SrZrAu₂Zn₂ (P3̄m1, No. 164)
functional: DFT-HSE06
density of states within about 0.2 eV of the Fermi level: 0.527 states/eV per atom

FePtF6 (R-3), on the lattice of CuPtF6
functional: DFT-r2SCAN
density of states within about 0.2 eV of the Fermi level: 0.298 states/eV per atom
spin polarisation near the Fermi level: -100 %
largest spin moment on one atom: 3.929 μB